First-principles data

formula	symmetry	case	method	remark	result
CsRbNa2Cu2P2	Pm	-	DFT-PBEsol	-	bulk modulus K 20 GPa
CuRh2Se4	I41/amd	substitutional platinum on the rhodium site (PtRh), 1 in 8	PET-OMAD-S (machine-learned potential)	-	energy of substitution 0.02 eV
Ga2Se2SrTe2	Cccm	neutral strontium antisite on the tellurium site (SrTe), 28-atom cell	HISS	-	calculated HOMO-LUMO gap 0.733 eV
FH4Na5	R-3m	neutral hydrogen interstitial (H_i), 30-atom cell	DFT (r2SCAN)	-	largest displacement of a host atom 0.500 Å
Ag5F4Br	I4/m	(100) surface, 7.8 Å film	PET-MAD-S 1.6 (machine-learned potential)	doubtful: the cells may differ in a second way, such as a distortion that only some of them made, so their differences needn't come from the stated change	E_surf 0.36 J m⁻²
plutonium triiodide	Cmcm	2D slab, 2 layers	optPBE-vdW	-	maximum spin magnetic moment on a single atom 5.138 Bohr magnetons
MoTi5(110) surface	P-1	10.5 Å film	HSEsol	-	near-Fermi-level density of states (DOS, window half-width ≈ 0.2 eV) 0.868 states/eV per atom
UAsS	P4/nmm	(100) surface, 9.5 Å film	rVV10	doubtful: the cell isn't fully relaxed	net spin moment 0.85 μB/atom
O5TaV	Pnma	substitutional hafnium on the vanadium site (Hf_V), 1 in 4	hybrid DFT (HSE06)	doubtful: a hybrid seldom loses a moment, so this one has probably kept a false state from its start	calculated widest band gap in the vicinity of the Fermi level 2.262 eV; calculated HOMO-LUMO gap 0.000 eV; total magnetic moment per cell 0.000 Bohr magnetons; maximum spin magnetic moment on a single atom 0.222 Bohr magnetons
InSe3Y	R3m	2D slab, 3 layers	r²SCAN+D3(BJ)	-	cleavage energy 0.56 J m⁻²
NiRh3	Pm-3m	-	hybrid DFT (HSE06)	-	net spin moment 0.77 μB/atom
Ta3Nb2Se4	Cm	-	PET-MAD-S 1.6 (machine-learned potential)	-	transverse wave speed cT in a polycrystalline solid 2.527 km/s; Debye temperature ΘD from the average sound velocity 316.4 K
InO3Rh(100) surface	Pnma	10.8 Å film	hybrid DFT (HSE06)	-	calculated smallest valence-to-conduction band gap at the same k-point 1.913 eV
AuCuGe2Sr(100) surface	I-4m2	6.5 Å film	hybrid DFT (HSE06)	doubtful: it includes the strain energy of another functional's geometry	E_surf 0.93 J m⁻²
As2O3	-	neutral O vacancy (site 1 of 3) in a sheet, 20-atom cell	hybrid DFT (HSE06)	-	electron affinity (EA) 2.03 eV
Ti3Co4Ni2Al3	P4mm	neutral Ti-on-Ni antisite (13-fold site), 48-atom cell	DFT-PBEsol	-	average displacement of first-nearest-neighbor atoms away from the defect site 0.033 Å; largest displacement of a host atom 0.199 Å